Simulation summary

Task: estimate the DFT (r2SCAN) result for V(Y) in cubic yttrium(III) oxide (Y sublattice position coordinated by 6 O atoms, mean separation 2.28 Å, total spin magnetization 0 μB (charge state -1), 1 μB (charge state -2), metastable state of the -2 defect) (remark: one charge is never the lowest (negative U); one vibration describes it poorly; from an extrapolated curve; such values missed their lab check).
Answer: S (q = -1, from the q = -2 geometry) 11 and S (q = -2, from the q = -1 geometry) 110

Task: estimate the B2GP-PLYP-D3(BJ)//ωB97X-D3(BJ) result for the gas-phase dissociative electron attachment e⁻ + La(SiMe3)Cl2 → LaCl2⁻ + SiMe3 (remark: not checked against measurements).
Answer: thermochemical threshold at 0 K 1.10 eV

Task: estimate the harmonic transition-state theory on RPBE//rev-vdW-DF2 result for the reaction MoCp2Cl2* + Zn* → MoCp2Cl* + ZnCl* on Mo(110) precovered with 14.3 Zn per nm² (A = 1.75 nm²) (remark: the path may rise further; only an estimate, as no saddle converged; may be too fast, as any rise to the separated fragments isn't counted).
Answer: log10 of the forward rate constant in site⁻¹ s⁻¹ at 200 °C and unit coverages 9.7, log10 of the forward rate constant in site⁻¹ s⁻¹ at 300 °C and unit coverages 10.2 and log10 of the forward rate constant in site⁻¹ s⁻¹ at 400 °C and unit coverages 10.5

Q: What does r2SCAN+rVV10 on rev-vdW-DF2 geometries give for an ordered monolayer of the silanetriol C6H3F5O3Si (O-H* + R-Si(OH)3 → O-Si(OH)2R* + H2O, R = pentafluorophenyl) on hexagonal 4H-SiC(0001) with one OH per top-layer Si (remark: this kind of calculation missed its lab check; on the hexagonally stacked one of this polytype's two terraces; the silanes aren't cross-linked)?
A: The energetically most favorable coverage on a per-molecule basis (out of 3.05, 3.49 and 4.07) is 3.05 molecules/nm².